Simulation summary

We ran HLE17 on P$_2$Te$_2$S (R-3m) and found that its m$_h$* (harmonic average over directions) is 0.316 m₀.
We ran TASK on CdZn$_6$Se$_7$ (R3m) and found that its m$_h$* (harmonic average over directions) is 0.534 m₀.
When GaBN$_2$ (Aem2) (1 GPa) is calculated with DFT (LDA), the m$_h$* (harmonic average over directions) is 1.142 m₀.
We ran GLLB-SC on MgCdS2 (P-4m2) and found that its m$_h$* (harmonic average over directions) is 0.687 m₀.
We ran DFT (r2SCAN) on Ag4Zn2TiGeSe8 (C2) and found that its m$_h$* (harmonic average over directions) is 1.008 m₀.
We ran DFT-PBEsol on ScBN$_2$ (R3m) and found that its m$_h$* (harmonic average over directions) is 2.596 m₀.
When Al$_4$InP$_2$Sb$_3$ (Imm2) (uniaxially strained by +1.5% along [001]) is calculated with WC, the m$_h$* (harmonic average over directions) is 0.191 m₀.
When CH$_3$Cl (P2$_1$/c) is calculated with rVV10 (remark: doubtful: the cells may differ in a second way, such as a distortion that only some of them made, so their differences needn't come from the stated change), the m$_h$* (harmonic average over directions) is 3.247 m₀.
When BaLuAgS$_3$ (Cmcm) (under biaxial strain of +1% in the (001) plane) is calculated with DFT (r2SCAN), the m$_h$* (harmonic average over directions) is 0.611 m₀, the elastic strain energy is 1.564 meV/atom and the mean biaxial stress (tension positive) is 1.179 GPa.
When strontium trisulfide (Aea2) (under biaxial strain of +2.4% in the (001) plane) is calculated with DFT (LDA), the m$_h$* (harmonic average over directions) is 0.601 m₀, the elastic strain energy is 6.495 meV/atom and the mean biaxial stress (tension positive) is 1.828 GPa.
We ran AM05 on CdZnTe2 (P-4m2) (+3% uniaxial strain along [110], other dimensions held) and found that its m$_h$* (harmonic average over directions) is 0.157 m₀.
When Sn2TiO4 (P42/mbc) (-1.5% uniaxial strain along [110]) is calculated with DFT (r2SCAN), the m$_h$* (harmonic average over directions) is 0.858 m₀, the elastic strain energy is 1.453 meV/atom and the longitudinal stress in uniaxial tension (+) or compression (−) is -1.803 GPa.
When KYIn$_2$Cl$_6$ (R3) (+1.5% shear, axes [1-100] and [0001]) is calculated with SCAN (remark: doubtful), the m$_h$* (harmonic average over directions) is 4.054 m₀.
When Mg2SO4 (P2/c) is calculated with LDA+U, the m$_h$* (harmonic average over directions) is 0.464 m₀.
When MgHg2ZnTe4 (P-4m2) (-0.5% uniaxial strain along [001]) is calculated with r2SCAN+rVV10+SOC, the m$_h$* (harmonic average over directions) is 0.112 m₀.
When rubidium tetrachloroaurate(III) (P2$_1$/c) is calculated with DFT (r2SCAN), the m$_h$* (harmonic average over directions) is 2.908 m₀.